{"formula": "CHCCC adsorbed on Ru(10-15)", "xc": "rev-vdW-DF2", "remark": "this method missed its lab check", "formation energy (reference species: CH4(g), H2(g)) [eV]": 4.49}